At the HSE level, Au₂WTa₅ [No. 115] (remark: doubtful: it includes the strain energy of another functional's geometry) shows an E_mix (ref. W₃Au and Ta₃Au, both Pm3̄n) of 4.119 meV/atom.
According to HSE, Au₂W₅Ta [No. 115] (remark: doubtful: it includes the strain energy of another functional's geometry) has an E_mix (ref. W₃Au and Ta₃Au, both Pm3̄n) of 4.243 meV/atom.
At the HSE level, AuWTa₂ [No. 40] (remark: doubtful: it includes the strain energy of another functional's geometry) shows an E_mix (ref. W₃Au and Ta₃Au, both Pm3̄n) of -0.314 meV/atom.